Computed values

With LDA, we obtain for tetragonal Au4MnTe4 (I-42m, #121) a calculated band gap of 0.00 eV.

With optB88-vdW, we obtain for Cs3RhF6 (R-3) an energy of formation of -2.69 eV/atom.

With HSE06, we obtain for tetragonal Ba6MgAu (I4/mmm, #139) a density of states within about 0.2 eV of the Fermi level of 1.116 states/eV per atom.

With HSEsol, we obtain for orthorhombic C4H6O2 (Fdd2, #43) (at p = 8 GPa) a calculated smallest direct gap of 6.047 eV.

Calculations on Sc3FeS6 (R-3) (spins alternating (0001) planes) with PBEsol yield a net moment of 0.02 μB/atom.

With r²SCAN, we obtain for tetragonal GeO2 (remark: doubtful: two programs disagree under PBEsol) an energy relative to the C2/m structure of -119.7 meV/atom.

With SevenNet-0 (machine-learned potential), we obtain for Ni2SbAsO8 (Imm2) (remark: without LO-TO splitting) a top optical phonon of 702 cm-1.

With PBE0-1/3, we obtain for Al4B3As7 (Imm2) a calculated smallest direct gap of 2.686 eV.

Calculations on orthorhombic ordered Cd0.5Hg0.5S (Pna21, #33) with PBEsol (remark: doubtful: the gap is so narrow that the bands may be inverted) yield a hole mass (harmonic mean over directions) of 0.128 m_e.

Calculations on SiS2-type BeBr2 with HSE06@PBE yield a calculated band gap of 6.52 eV.

With r2SCAN+D4, we obtain for CCl3F3Si (C2/m) (at 1 GPa) a mean electron mass of 2.03 m_e.

With PBEsol, we obtain for orthorhombic La3Rh2CdGa2 (Amm2, #38) a density of 7.835 g/cm³, a mean distance to the nearest neighbour of 2.794 Å, a lattice constant a of 4.056 Å, a lattice constant b of 13.06 Å, a lattice constant c of 6.997 Å and a mean distance from the Cd site to its 10 nearest neighbours of 3.234 Å.

With PET-OMat-S (machine-learned potential), we obtain for tetragonal Ta2CrOs (P4/mmm, #123) a volume of 15.5 Å³/atom.

Calculations on tetragonal Pb2SnHg2Se5 (I4mm, #107) with TPSS yield a density of states within about 0.2 eV of the Fermi level of 0.225 states/eV per atom.

Calculations on Sc2S2Te (Immm) (+3% biaxial strain in the (001) plane) with optB88-vdW yield a calculated smallest direct gap of 1.332 eV.

With N12, we obtain for ScNi7O12 (Im-3) (remark: doubtful) an energy of formation of -0.98 eV/atom.

Calculations on triclinic C26H26S2 (P-1, #2) with r2SCAN+D3(BJ) yield a longest distance from C to its first shell of neighbours of 1.500 Å.

With r²SCAN, we obtain for monoclinic ordered Ta1.5Nb0.5O5 (Cm, #8) (biaxial ε∥ = -1.6%, (001) plane) an energy relative to the unstrained cell of 11.21 meV/atom and a mean in-plane stress, positive in tension of -7.259 GPa.

Calculations on tetragonal NiCoGe (I4mm, #107) with RPA@PBEsol (remark: doubtful: it includes the strain energy of another functional's geometry) yield an energy of formation of 0.02 eV/atom.

Calculations on trigonal PbSb2O6 (P-31m, #162) (+1.5% [1-100] uniaxial strain) with SevenNet-l3i5 (machine-learned potential) yield an energy relative to the unstrained cell of 1.456 meV/atom and a uniaxial stress, positive in tension of 2.047 GPa.

With PBEsol, we obtain for monoclinic HfTi2Zn2Al2 (Cm, #8) (ordered Cm structure with 50% unlike-atom pairs) an energy of formation of -0.32 eV/atom.

With revTPSS, we obtain for FePd2Ni (P2/m) a calculated band gap of 0.00 eV.

With HSE06, we obtain for rhombohedral Mg3SnSeTe3 (R3m, #160) (remark: doubtful: it includes the strain energy of another functional's geometry) an energy of formation of -0.84 eV/atom.

Calculations on trigonal ordered Hf0.5Ti1.5SiC3 (P3m1, #156) with PBEsol yield a lattice constant a of 3.276 Å, a lattice constant c of 16.12 Å, a density of 4.991 g/cm³, a mean distance to the nearest neighbour of 1.969 Å, a shortest distance from Si to its first shell of neighbours of 1.859 Å and a longest distance from Si to its first shell of neighbours of 1.968 Å.